Calculated properties

Crystal, Theory, Remark, Dissociation energy D_0 [eV]
gas-phase dissociation GaMe2(OCH2CF3)⁺ → GaMe2⁺ + OCH2CF3, ωB97M-V//ωB97X-D3(BJ), not checked against measurements, 1.09